Computed values

- bilayer of WSSe (Se-W-S from the bottom) on WSSe (S-W-Se from the bottom) in AbA BaB stacking, stacking listed bottom to top, anions in uppercase: DFT (LDA) (remark: not checked against measurements) vacuum-aligned VBM (upper-side vacuum) -5.877 eV, E_CBM w.r.t. the vacuum above the top surface -4.515 eV